Calculated properties

isolated Ti atom adsorbed at the B-type ledge of Pd(111) (triangular microfacet geometry) by r2SCAN+rVV10 (remark: the adatom is metastable, as it's lower once it enters or rearranges the surface; the slab's magnetism may be an artefact) -> E(step foot) − E(terrace) -1.066 eV